crystal; space group; system; theory; remark; E_min of H ions to transfer E_d (any surviving defect) [eV]; E_min of He ions to transfer E_d (any surviving defect) [eV]; E_min of B ions to transfer E_d (any surviving defect) [eV]; E_min of F ions to transfer E_d (any surviving defect) [eV]; E_min of Ar ions to transfer E_d (any surviving defect) [eV]; E_min of As ions to transfer E_d (any surviving defect) [eV]
gallium nitride; P6₃mc; Ga recoil, wurtzite phase, PKA bonded to 4 N, 192 atoms, T = 0 K, launched ~3° off [112̄0] and 33° off the vector to a bonded neighbor, aimed to miss the Ga atom 3.2 Å ahead by 0.2 Å; r2SCAN molecular dynamics; "not checked against measurements; the pseudopotentials are a few % off in the closest collision; from the kinematics of one head-on collision with a free atom"; 1260; 345; 152; 105; 76.4; 70.9
tungsten disulfide; -; S recoil, 2H, 3-fold W-coordinated PKA, 150 atoms, T = 0 K, r2SCAN+rVV10 lattice constants, PKA direction [-0.11 -0.89 1 -0.55] at 104° to a bond, impact parameter 1.1 Å on the S atom 4.7 Å ahead; r2SCAN molecular dynamics; "not checked against measurements; from the kinematics of one head-on collision with a free atom"; 127; 38.0; 19.9; 16.1; 15.2; 17.9